First-principles data

* nickel oxide, 2D sheet, +2.4% in-plane uniaxial strain perpendicular to the shortest lattice vector: PBE+U maximum site-projected spin moment 1.789 μ_B
* EuNi2Ge2 (I4/mmm), -1% uniaxial strain along [110]: PBE maximum site-projected spin moment 6.450 μ_B, strain-induced change in total energy 0.529 meV atom⁻¹, applied uniaxial stress (σ > 0 for tension) -0.922 GPa
* Cs4Mn3ZnF12 (R-3m): r2SCAN maximum site-projected spin moment 4.610 μ_B
* elpasolite Rb2KFeF6: PBE+U maximum site-projected spin moment 4.328 μ_B
* lithium titanium chromium oxide (Li4Ti3Cr5O16) (Cm): PBE+U maximum site-projected spin moment 2.970 μ_B
* Sr4MoVO8 (Cmmm): r2SCAN maximum site-projected spin moment 1.360 μ_B
* TiVO3 (R3c): PBE maximum site-projected spin moment 2.063 μ_B
* Mg2MnAs2O9 (I4cm): PBE+U maximum site-projected spin moment 2.720 μ_B
* Fe2OF3 (Cmcm): SCAN (remark: not the ground state) maximum site-projected spin moment 4.086 μ_B
* manganese(II) oxide (R-3m): HSE06 maximum site-projected spin moment 4.258 μ_B [lab value: ordered moment 4.7 μB (NaCl type, rhombohedrally distorted, for Mn)]
* cobalt zinc oxide (Co5ZnO8) (F-43m): r2SCAN maximum site-projected spin moment 2.570 μ_B
* CsRbFe2F8 (P4/nmm): PBE+U maximum site-projected spin moment 4.400 μ_B